DFT results

rock-salt TaC (Fm3̄m) (structure optimized with r2SCAN) was studied in r2SCAN with spin–orbit coupling + Boltzmann transport with a constant relaxation time (remark: the same calculation in r2SCAN missed its lab check on Hall coefficients for a constant mean free path), where its ordinary Hall effect (OHE) coefficient at 295 K (weak field, negative for electrons) equals -1.05 ×10⁻¹⁰ m³/C.

CuAu3 (Pm-3m) (r2SCAN structure) was studied in LAK + Boltzmann transport with a constant relaxation time (remark: the same calculation in r2SCAN missed its lab check on Hall coefficients for a constant mean free path), where its ordinary Hall effect (OHE) coefficient at 295 K (weak field, negative for electrons) equals -0.645 ×10⁻¹⁰ m³/C.

LiTl (Pm-3m) was studied in r2SCAN + Boltzmann transport with electron-phonon scattering (remark: this method missed its lab check on Hall coefficients for a constant mean free path; may not be converged; the phonons aren't converged), where its ordinary Hall effect (OHE) coefficient at 295 K (weak field, negative for electrons) equals -0.101 ×10⁻¹⁰ m³/C and its phonon-limited Hall mobility μH at 295 K equals 0.84 cm² V⁻¹ s⁻¹.

Within r2SCAN + Boltzmann transport with a constant mean free path, YCu₄Al₈ (I4/mmm) (structure optimized with r2SCAN) (remark: this method missed its lab check; a component's sign depends on the scattering that is assumed; the bands' parts of the mean Hall coefficient nearly cancel, so unequal scattering could change even its sign) is found to have an ordinary Hall coefficient for B ∥ a and ωcτ ≪ 1 at 295 K (RH < 0 for electrons) of 1.48 ×10⁻¹⁰ m³/C, a normal Hall coefficient at 295 K in a weak magnetic field parallel to c (negative for n-type conduction) of -2.26 ×10⁻¹⁰ m³/C and a directionally averaged low-field Hall coefficient R0 at T = 295 K of 0.234 ×10⁻¹⁰ m³/C.

Within PBEsol + Boltzmann transport with a constant mean free path, Hf₂NiP (P2₁/m) (at the r2SCAN equilibrium geometry, lattice constants ordered b < a < c) (remark: the same calculation in r2SCAN missed its lab check; a component's sign depends on the scattering that is assumed; so anisotropic that a polycrystal's value can lie far from the mean) is found to have a directionally averaged low-field Hall coefficient R0 at T = 295 K of 0.883 ×10⁻¹⁰ m³/C.

Within PBEsol + Boltzmann transport with a constant mean free path, HfVSi (P4/nmm) (structure optimized with r2SCAN) (remark: the same calculation in r2SCAN missed its lab check; so anisotropic that a polycrystal's value can lie far from the mean) is found to have an ordinary Hall coefficient for B ∥ a and ωcτ ≪ 1 at 295 K (RH < 0 for electrons) of 2.07 ×10⁻¹⁰ m³/C, a normal Hall coefficient at 295 K in a weak magnetic field parallel to c (negative for n-type conduction) of 0.618 ×10⁻¹⁰ m³/C and a directionally averaged low-field Hall coefficient R0 at T = 295 K of 1.59 ×10⁻¹⁰ m³/C.

La7Ni3 (P63mc) (r2SCAN structure) was studied in HSE06 + Boltzmann transport with a constant mean free path (remark: the same calculation in r2SCAN missed its lab check), where its ordinary Hall coefficient for B ∥ a and ωcτ ≪ 1 at 295 K (RH < 0 for electrons) equals 3.81 ×10⁻¹⁰ m³/C, its normal Hall coefficient at 295 K in a weak magnetic field parallel to c (negative for n-type conduction) equals -13.7 ×10⁻¹⁰ m³/C and its directionally averaged low-field Hall coefficient R0 at T = 295 K equals -2.01 ×10⁻¹⁰ m³/C.

Within r2SCAN + Boltzmann transport with a constant mean free path, LaNi₂Sn₂ (I4/mmm) (structure optimized with r2SCAN) (remark: this method missed its lab check) is found to have an ordinary Hall coefficient for B ∥ a and ωcτ ≪ 1 at 295 K (RH < 0 for electrons) of 2.51 ×10⁻¹⁰ m³/C, a normal Hall coefficient at 295 K in a weak magnetic field parallel to c (negative for n-type conduction) of 0.024 ×10⁻¹⁰ m³/C and a directionally averaged low-field Hall coefficient R0 at T = 295 K of 1.68 ×10⁻¹⁰ m³/C.

ordered Zr₀.₅Ti₀.₅Te₂ (P2/m) (r²SCAN geometry, b < c < a setting) was studied in r2SCAN + Boltzmann transport with a constant mean free path (remark: this method missed its lab check; without dispersion, so weakly bound layers or chains may lie too far apart; so anisotropic that a polycrystal's value can lie far from the mean), where its directionally averaged low-field Hall coefficient R0 at T = 295 K equals -36.0 ×10⁻¹⁰ m³/C.

Cu3Au-type ZrIr₃ was studied in PBEsol + Boltzmann transport with electron-phonon scattering (remark: the same calculation in r2SCAN missed its lab check on Hall coefficients for a constant mean free path), where its ordinary Hall effect (OHE) coefficient at 295 K (weak field, negative for electrons) equals 3.62 ×10⁻¹⁰ m³/C and its phonon-limited Hall mobility μH at 295 K equals 37 cm² V⁻¹ s⁻¹.

Mg₂Ir₅B₂As (P4/mbm) (structure optimized with r2SCAN) was studied in r2SCAN with spin–orbit coupling + Boltzmann transport with a constant mean free path (remark: the same calculation in r2SCAN missed its lab check; may not be converged; so anisotropic that a polycrystal's value can lie far from the mean), where its ordinary Hall coefficient for B ∥ a and ωcτ ≪ 1 at 295 K (RH < 0 for electrons) equals 1.85 ×10⁻¹⁰ m³/C, its normal Hall coefficient at 295 K in a weak magnetic field parallel to c (negative for n-type conduction) equals -3.69 ×10⁻¹⁰ m³/C and its directionally averaged low-field Hall coefficient R0 at T = 295 K equals 0.008 ×10⁻¹⁰ m³/C.

Within LAK + Boltzmann transport with a constant mean free path, cubic Pt₃Al (structure optimized with r2SCAN) (remark: the same calculation in r2SCAN missed its lab check; the lattice has imaginary phonons at 295 K in one or more functionals) is found to have an ordinary Hall effect (OHE) coefficient at 295 K (weak field, negative for electrons) of 2.08 ×10⁻¹⁰ m³/C.

Within r2SCAN with spin–orbit coupling + Boltzmann transport with a constant relaxation time, HfRe₂ (P6₃/mmc) (structure optimized with r2SCAN) (remark: the same calculation in r2SCAN missed its lab check on Hall coefficients for a constant mean free path) is found to have an ordinary Hall coefficient for B ∥ a and ωcτ ≪ 1 at 295 K (RH < 0 for electrons) of -0.812 ×10⁻¹⁰ m³/C, a normal Hall coefficient at 295 K in a weak magnetic field parallel to c (negative for n-type conduction) of 3.23 ×10⁻¹⁰ m³/C and a directionally averaged low-field Hall coefficient R0 at T = 295 K of 0.535 ×10⁻¹⁰ m³/C.

Within HSE06 + Boltzmann transport with a constant mean free path, Ti₆O (P3̄1c) (structure optimized with r2SCAN) (remark: the same calculation in r2SCAN missed its lab check) is found to have an ordinary Hall coefficient for B ∥ a and ωcτ ≪ 1 at 295 K (RH < 0 for electrons) of 6.81 ×10⁻¹⁰ m³/C, a normal Hall coefficient at 295 K in a weak magnetic field parallel to c (negative for n-type conduction) of -5.25 ×10⁻¹⁰ m³/C and a directionally averaged low-field Hall coefficient R0 at T = 295 K of 2.79 ×10⁻¹⁰ m³/C.

moncheite (PtTe₂) (structure optimized with r2SCAN) was studied in HSE06 + Boltzmann transport with a constant mean free path (remark: the same calculation in r2SCAN missed its lab check; without dispersion, so weakly bound layers or chains may lie too far apart), where its ordinary Hall coefficient for B ∥ a and ωcτ ≪ 1 at 295 K (RH < 0 for electrons) equals -14.7 ×10⁻¹⁰ m³/C, its normal Hall coefficient at 295 K in a weak magnetic field parallel to c (negative for n-type conduction) equals -9.97 ×10⁻¹⁰ m³/C and its directionally averaged low-field Hall coefficient R0 at T = 295 K equals -13.2 ×10⁻¹⁰ m³/C.

Hf₃Au₂Al (Fd3̄m) (structure optimized with r2SCAN) was studied in HSE06 + Boltzmann transport with a constant mean free path (remark: the same calculation in r2SCAN missed its lab check), where its ordinary Hall effect (OHE) coefficient at 295 K (weak field, negative for electrons) equals -0.495 ×10⁻¹⁰ m³/C.